Computed values

When M'-LuTaO4 in P2/c is calculated with DFT-PBE (remark: doubtful), the CBM effective mass is 2.43 mₑ.

When GaO3Sc in Pm-3m is calculated with DFT-PBE, the calculated Eg is 1.37 eV.

When B2GaN2P in Amm2 is calculated with HSE03, the calculated Eg is 1.45 eV.

We ran DFT-PBEsol on GeO8Sn3 in C2/m and found that its length of lattice vector a is 9.314 Å, its b-axis length is 6.278 Å, its unit-cell parameter c is 4.710 Å, its crystallographic density Dx is 6.714 g/cc, its mean nearest-neighbour (NN) spacing is 1.968 Å and its conventional-cell β is 90.22 °.

We ran DFT-PBEsol on LuNi2Si2 in I4/mmm (-1% biaxial strain in the (001) plane) and found that its electronic DOS in a window of about ±0.2 eV centered on the Fermi energy is 0.633 states/eV per atom, its E_strain is 1.957 meV/atom and its mean biaxial stress (tension positive) is -2.090 GPa.

When GeO4Si in P21 (-1.5% (001) biaxial strain, out-of-plane dimension fixed) is calculated with DFT-PBEsol, the min. optical phonon freq. at Γ (imag. as negative) is 67.61 cm⁻¹.

We ran DFT-PBEsol on CoNi2Si6 in Immm (P = 10 GPa) and found that its mean atomic volume is 12.1 Å^3/atom.

When InN3Sc2 in Immm is calculated with SevenNet-0+D3(BJ) (machine-learned potential), the min. optical phonon freq. at Γ (imag. as negative) is 154.9 cm⁻¹.